Calculated properties

When an In atom (neighbours O at 1.97, 2.03, 2.08 and 2.22 Å; nearest metal Zn at 2.90 Å; 2.39 Å from the defect) at an O vacancy holding two H (charge +1; as two H on metals; the missing O was bonded to 2 In and 1 Ga; nearest metals Ga at 1.7 Å, In at 2.0 Å, In at 2.4 Å, Ga at 3.3 Å and Zn at 3.9 Å) in reduced-density amorphous InGaZnO4 (ρ = 4.75 g cm⁻³) is calculated with DFT-r2SCAN (remark: a learned potential made the glass; the structure isn't a minimum in HSE06; this method's Ga and In couplings were 30 to 70% too small in two measured radicals; the isotropic part lacks core polarization; this form is never the stable one in HSE06), the A_iso(¹¹⁵In) is -41.9 MHz, the ¹¹⁵In A-tensor principal value (smallest by absolute value) is -40.2 MHz, the middle eigenvalue of the In-115 hyperfine matrix (ordered by magnitude) is -41.0 MHz and the ¹¹⁵In HFCC (largest-magnitude principal component) is -44.6 MHz.

We ran HSE06 on r²SCAN geometries on an In atom (neighbours O at 2.14, 2.15, 2.15, 2.19, 2.25 and 2.27 Å; nearest metal Zn at 2.97 Å; 2.95 Å from the defect) at interstitial H (charge 0; as H on metal; nearest metals Zn at 1.7 Å, Ga at 2.5 Å, In at 2.8 Å, Ga at 2.9 Å and In at 2.9 Å) in amorphous In-Ga-Zn oxide (In:Ga:Zn = 3:2:1) (remark: a learned potential made the glass; this method's Ga and In couplings were 30 to 70% too small in two measured radicals; the isotropic part lacks core polarization; this form is never the stable one in HSE06) and found that its A_iso(¹¹⁵In) is -55.0 MHz, its ¹¹⁵In A-tensor principal value (smallest by absolute value) is -54.0 MHz, its middle eigenvalue of the In-115 hyperfine matrix (ordered by magnitude) is -54.5 MHz and its ¹¹⁵In HFCC (largest-magnitude principal component) is -56.7 MHz.

We ran DFT-r2SCAN on an In atom (neighbours O at 2.09, 2.16 and 2.17 Å; nearest metal Zn at 3.15 Å; 2.15 Å from the defect) with the most spin in its sphere at an O vacancy holding one H (charge 0; as H on metal; the missing O was bonded to 2 Ga and 1 Zn; nearest metals Zn at 2.1 Å, In at 2.1 Å, In at 2.5 Å, Ga at 3.2 Å and Ga at 3.6 Å) in In-Ga-Zn oxide (amorphous, 2:3:1 metal atomic ratio) (remark: not checked against measurements; a learned potential made the glass; this method's Ga and In couplings were 30 to 70% too small in two measured radicals; the isotropic part lacks core polarization; this form is never the stable one in HSE06) and found that its A_iso(¹¹⁵In) is 5739 MHz, its ¹¹⁵In A-tensor principal value (smallest by absolute value) is 5656 MHz, its middle eigenvalue of the In-115 hyperfine matrix (ordered by magnitude) is 5663 MHz and its ¹¹⁵In HFCC (largest-magnitude principal component) is 5899 MHz.

We ran LAK on r²SCAN geometries on an In atom (neighbours O at 2.06, 2.07, 2.13, 2.14 and 2.24 Å; nearest metal In at 3.18 Å; 4.23 Å from the defect) at an O vacancy (charge +1; the missing O was bonded to 2 In and 1 Zn; nearest metals In at 1.5 Å, In at 2.5 Å, Zn at 2.7 Å, Ga at 3.2 Å and In at 3.5 Å) in In-Ga-Zn oxide (amorphous, 3:1:1 metal atomic ratio) (remark: not checked against measurements; a learned potential made the glass; the isotropic part lacks core polarization; this form is never the stable one in HSE06) and found that its A_iso(¹¹⁵In) is 20.9 MHz, its ¹¹⁵In A-tensor principal value (smallest by absolute value) is 20.5 MHz, its middle eigenvalue of the In-115 hyperfine matrix (ordered by magnitude) is 20.6 MHz and its ¹¹⁵In HFCC (largest-magnitude principal component) is 21.7 MHz.

We ran DFT-r2SCAN on an In atom (neighbours O at 2.06, 2.10, 2.13 and 2.19 Å; nearest metal Ga at 2.78 Å; 1.98 Å from the defect) at an O vacancy (charge +1; the missing O was bonded to 1 In, 1 Ga and 2 Zn; nearest metals Ga at 1.8 Å, In at 2.0 Å, Zn at 2.6 Å, Zn at 2.8 Å and Zn at 2.9 Å) in In-Ga-Zn oxide (amorphous, 3:1:2 metal atomic ratio) (remark: not checked against measurements; a learned potential made the glass; the structure isn't a minimum in HSE06; this method's Ga and In couplings were 30 to 70% too small in two measured radicals; the isotropic part lacks core polarization; this form is never the stable one in HSE06) and found that its A_iso(¹¹⁵In) is 803 MHz, its ¹¹⁵In A-tensor principal value (smallest by absolute value) is 738 MHz, its middle eigenvalue of the In-115 hyperfine matrix (ordered by magnitude) is 753 MHz and its ¹¹⁵In HFCC (largest-magnitude principal component) is 917 MHz.

When an In atom (neighbours O at 2.06, 2.06, 2.20, 2.23 and 2.28 Å; nearest metal Zn at 2.98 Å; 7.25 Å from the defect) at an O vacancy holding one H (charge 0; as H on metal; the missing O was bonded to 2 In and 2 Zn; nearest metals Zn at 1.9 Å, In at 2.1 Å, In at 2.3 Å, Zn at 2.4 Å and Ga at 2.7 Å) in In-Ga-Zn oxide (amorphous, 2:1:2 metal atomic ratio) is calculated with DFT-r2SCAN (remark: not checked against measurements; a learned potential made the glass; it may ionize in a larger cell; this method's Ga and In couplings were 30 to 70% too small in two measured radicals; the isotropic part lacks core polarization; this form is never the stable one in HSE06), the A_iso(¹¹⁵In) is 94.5 MHz, the ¹¹⁵In A-tensor principal value (smallest by absolute value) is 92.8 MHz, the middle eigenvalue of the In-115 hyperfine matrix (ordered by magnitude) is 93.0 MHz and the ¹¹⁵In HFCC (largest-magnitude principal component) is 97.7 MHz.

We ran HSE06 on r²SCAN geometries on an In atom (neighbours O at 2.05, 2.11, 2.15, 2.23, 2.30 and 2.62 Å; nearest metal Ga at 3.18 Å; 4.9 Å from the defect) at an O vacancy (charge +1; the missing O was bonded to 3 In and 1 Zn; nearest metals In at 2.2 Å, In at 2.3 Å, Zn at 2.6 Å, In at 2.6 Å and Ga at 3.3 Å) in amorphous In-Ga-Zn oxide (In:Ga:Zn = 4:1:1) (remark: not checked against measurements; a learned potential made the glass; it may ionize in a larger cell; this method's Ga and In couplings were 30 to 70% too small in two measured radicals; the isotropic part lacks core polarization; this form is never the stable one in HSE06) and found that its A_iso(¹¹⁵In) is 111 MHz, its ¹¹⁵In A-tensor principal value (smallest by absolute value) is 110 MHz, its middle eigenvalue of the In-115 hyperfine matrix (ordered by magnitude) is 110 MHz and its ¹¹⁵In HFCC (largest-magnitude principal component) is 113 MHz.

When an In atom (neighbours O at 2.11, 2.13, 2.14, 2.15 and 2.24 Å; nearest metal Zn at 3.23 Å; 5.23 Å from the defect) at an O vacancy (charge +1; the missing O was bonded to 2 Ga and 2 Zn; nearest metals Ga at 1.9 Å, Zn at 2.4 Å, Zn at 2.4 Å, Ga at 2.7 Å and Ga at 3.5 Å) in In-Ga-Zn oxide (amorphous, 1:3:6 metal atomic ratio) is calculated with DFT-r2SCAN (remark: not checked against measurements; a learned potential made the glass; this method's Ga and In couplings were 30 to 70% too small in two measured radicals; the isotropic part lacks core polarization; this form is never the stable one in HSE06), the A_iso(¹¹⁵In) is 24.7 MHz, the ¹¹⁵In A-tensor principal value (smallest by absolute value) is 23.9 MHz, the middle eigenvalue of the In-115 hyperfine matrix (ordered by magnitude) is 24.1 MHz and the ¹¹⁵In HFCC (largest-magnitude principal component) is 26.2 MHz.

We ran DFT-r2SCAN on an In atom (neighbours O at 2.06, 2.11, 2.14, 2.17 and 2.30 Å; nearest metal Ga at 2.92 Å; 2.34 Å from the defect) at an O vacancy (charge +1; the missing O was bonded to 3 In and 1 Ga; nearest metals Ga at 2.1 Å, In at 2.1 Å, In at 2.3 Å, In at 2.5 Å and Ga at 3.3 Å) in a-In-Ga-O (cation ratio In:Ga = 1:1) (remark: not checked against measurements; a learned potential made the glass; this method's Ga and In couplings were 30 to 70% too small in two measured radicals; the isotropic part lacks core polarization; this form is never the stable one in HSE06) and found that its A_iso(¹¹⁵In) is 350 MHz, its ¹¹⁵In A-tensor principal value (smallest by absolute value) is 336 MHz, its middle eigenvalue of the In-115 hyperfine matrix (ordered by magnitude) is 338 MHz and its ¹¹⁵In HFCC (largest-magnitude principal component) is 375 MHz.

When an In atom (neighbours O at 2.11, 2.12, 2.13, 2.16, 2.33 and 2.39 Å; nearest metal Zn at 3.03 Å; 4.4 Å from the defect) at an O vacancy (charge +1; the missing O was bonded to 2 In, 1 Ga and 1 Zn; nearest metals Ga at 1.8 Å, In at 2.0 Å, Zn at 2.4 Å, In at 2.7 Å and In at 3.6 Å) in amorphous In-Ga-Zn oxide (In:Ga:Zn = 5:1:6) is calculated with DFT-r2SCAN (remark: not checked against measurements; a learned potential made the glass; this method's Ga and In couplings were 30 to 70% too small in two measured radicals; the isotropic part lacks core polarization; this form is never the stable one in HSE06), the A_iso(¹¹⁵In) is 110 MHz, the ¹¹⁵In A-tensor principal value (smallest by absolute value) is 106 MHz, the middle eigenvalue of the In-115 hyperfine matrix (ordered by magnitude) is 106 MHz and the ¹¹⁵In HFCC (largest-magnitude principal component) is 119 MHz.

When an In atom (neighbours O at 2.08, 2.12, 2.12, 2.18 and 2.23 Å; nearest metal Ga at 2.92 Å; 4.0 Å from the defect) at an O vacancy (charge +1; the missing O was bonded to 1 In, 1 Ga and 1 Zn; nearest metals In at 1.9 Å, Zn at 2.0 Å, Ga at 2.6 Å, Ga at 3.7 Å and Ga at 3.9 Å) in In-Ga-Zn oxide (amorphous, 1:2:1 metal atomic ratio) is calculated with LAK on r²SCAN geometries (remark: not checked against measurements; a learned potential made the glass; the isotropic part lacks core polarization; this form is never the stable one in HSE06), the A_iso(¹¹⁵In) is 18.1 MHz, the ¹¹⁵In A-tensor principal value (smallest by absolute value) is 17.3 MHz, the middle eigenvalue of the In-115 hyperfine matrix (ordered by magnitude) is 17.5 MHz and the ¹¹⁵In HFCC (largest-magnitude principal component) is 19.6 MHz.

When an In atom (neighbours O at 2.10, 2.15, 2.15, 2.16, 2.28 and 2.31 Å; nearest metal Zn at 2.99 Å; 3.07 Å from the defect) at interstitial H (charge 0; as H on metal; nearest metals Zn at 1.7 Å, Zn at 1.8 Å, In at 3.0 Å, In at 3.1 Å and Zn at 3.2 Å) in amorphous In-Zn oxide (In:Zn = 1:1) is calculated with HSE06 on r²SCAN geometries (remark: a learned potential made the glass; the structure isn't a minimum in HSE06; this method's Ga and In couplings were 30 to 70% too small in two measured radicals; the isotropic part lacks core polarization; this form is never the stable one in HSE06), the A_iso(¹¹⁵In) is -42.5 MHz, the ¹¹⁵In A-tensor principal value (smallest by absolute value) is -41.4 MHz, the middle eigenvalue of the In-115 hyperfine matrix (ordered by magnitude) is -42.6 MHz and the ¹¹⁵In HFCC (largest-magnitude principal component) is -43.5 MHz.